Calculated properties

According to DD-PBE0 on HSE06 geometries, Si on La's site next to interstitial O in hexagonal La2O3 [P-3m1] (charge 0, spin 1/2, about C1 symmetry, nucleus: La with 8 O at 2.40 to 2.80 Å, 2.79 Å from the atom with the most spin, mean of 2 alike) (remark: this charge is never the stable one; the isotropic part lacks core polarization) has a ¹³⁹La isotropic hyperfine coupling constant of -18.3 MHz and a ¹³⁹La dipolar hyperfine term A_dip (A∥ = A_iso + 2A_dip) of -1.42 MHz. According to a mean-field microkinetic model on r²SCAN+rVV10//rev-vdW-DF2 (worse than guessing on published processes), thermal ALD of NiAl on its own Al-terminated (100) facet with Ni(iPr2DAD)2 in the first half-cycle and AlH(CH3)2 in the second (doses: 10 Pa for 2 s then 100 Pa for 10 s, with 5 s purges, iPr-dad: 1,4-diisopropyl-1,4-diazabutadiene) (remark: this model missed its lab check; the model has no sink for the precursor's carbon, so any that stays limits growth; the cycles deposit an excess of the co-reactant's metal, with solid C favoured; the co-reactant alone keeps depositing its own metal) has a net growth per cycle (GPC) of Al at 200 °C of 2200 atoms/nm² and a net growth per cycle (GPC) of Ni at 200 °C of 0.00 atoms/nm².